DFT results

Compound, System, Functional, Remark, Segregation energy from the same sort of site in bulk NiAl (negative if bound) at the most stable site [eV]
F interstitial at the Σ3 (111)[1-10] symmetric tilt grain boundary of CsCl-type NiAl, 1.76 solute atoms/nm², RPBE, not checked against measurements, -1.35